With PBE, we obtain for Gd3CeO4 [Amm2] (at p = 15 GPa) a density of states at the Fermi level of 0.781 states/eV per atom, a spin polarisation near the Fermi level of -22.12 % and a largest spin moment on one atom of 6.795 μB.
With LAK, we obtain for PtPdCo2Si4 [Pm] (-3% uniaxial strain along [010]) a density of states at the Fermi level of 0.266 states/eV per atom.
With PBEsol+SOC, we obtain for LaB6 (lanthanum hexaboride) [Pm-3m] a density of states at the Fermi level of 0.129 states/eV per atom.
With PBEsol, we obtain for Ti2AgCu [P4mm] (biaxial ε∥ = +1.5%, (001) plane) a density of states at the Fermi level of 0.621 states/eV per atom and a mean Fermi velocity of 3.576 10⁵ m/s.